{"formula": "Cd₄S₂SeTe", "sg": "I4̄2m, No. 121", "xc": "MACE-MPA-0 (machine-learned potential)", "volume [Å³ per atom]": 29.6}